Computed values

## NaSeO4 (P-1, No. 2)
DFT (PBEsol) results
formation energy: -0.93 eV/atom

## BaSrPbRuO6 (F-43m, No. 216)
r2SCAN meta-GGA results
remark: not the ground state
formation energy: -1.93 eV/atom